Computed values

HSE predicts that Te(O) in ZnO (charge +1, spin 1/2, about C1 symmetry, nucleus: Zn with 3 O at 1.93 to 1.94 Å and 1 Te at 2.53 Å, 2.53 Å from the atom with the most spin) has a ⁶⁷Zn quadrupolar coupling constant CQ of 33.8 MHz, an asymmetry of the EFG tensor of 0.27, a spin density integrated over the atom's Voronoi cell of 0.035 electrons, an integrated s spin density inside the atomic PAW sphere of -0.002 electrons, a local p-channel spin population (PAW-sphere projection) of 0.006 electrons and an atomic d spin population ρd (PAW sphere) of 0.013 electrons.